When an H atom (neighbours In at 1.76 Å (which has 4 O), Zn at 1.94 Å (3 O); nearest O at 2.67 and 2.76 Å) at an O vacancy holding one H (charge -1; as H on metal; the missing O was bonded to 1 In, 1 Ga and 1 Zn; nearest metals Zn at 1.7 Å, Ga at 1.9 Å, In at 2.6 Å, Ga at 3.0 Å and Ga at 3.4 Å) in amorphous InGaZnO_x (In/Ga/Zn molar ratio 1/2/1) is calculated with HSE06 on r2SCAN geometries (remark: such values missed their lab check, which had only other elements; a learned potential made the glass; it may ionize in a larger cell; metals trap two of the electrons, and in HSE06 such forms are almost never as stable as charge +1), the ²H quadrupole coupling constant C_Q is 0.063 MHz and the ηQ is 0.18.
We ran r2SCAN ΔSCF on r2SCAN+rVV10 geometries on an In atom (bonded to 3 Cl, and to 3 Ir of the surface) of intact adsorbed InCl3 on Ir(111) with one fcc-bound O atom per four top-layer Ir atoms (2×2 periodicity) (θ = 0.98 nm⁻²) (remark: not checked against measurements; partly dissociated, with a bond stretched by over 18%) and found that its XPS chemical shift of In 3d5/2 vs. In bonded to 3 Cl in InCl3(g) (adsorbate-free surface work function added) is -3.43 eV, its In 3d5/2 binding-energy shift excluding final-state relaxation, with the pre-adsorption surface work function added (reference: In bonded to 3 Cl in gas-phase InCl3) is -0.52 eV and its final-state (FS) term of the In 3d5/2 CLS (ref. In bound to 3 Cl in InCl3 gas, adsorbate-free surface WF added) is -2.91 eV.
When the reaction SiCl4* → SiCl3* + Cl* on Si-terminated CoSi2(111) precovered with 0.7 iPr-dad per nm² (1.49 nm² cell, iPr-dad: 1,4-diisopropyl-1,4-diazabutadiene) is calculated with harmonic transition-state theory on RPBE//rev-vdW-DF2 (remark: may be too fast, as any rise to the separated fragments isn't counted), the log₁₀ of the reaction probability per gas-surface collision at 300 °C, without blocking by the layer is -18.1.
We ran RPBE on r2SCAN geometries on the recoil ejection of Zn(SH) from the surface of zinc-blende ZnS(110), with one H2S for each top Zn, a third of them split into SH and H (outward momentum normal to the surface imparted to the entire Zn(SH) moiety, attached via 3 Zn–S bonds with its Zn lying 2.71 Å beneath the topmost atom, 1.22 nm² simulation cell, 0 K) (remark: not checked against measurements) and found that its energy to remove a neutral Zn(SH) fragment to infinity without any relaxation is 3.88 eV.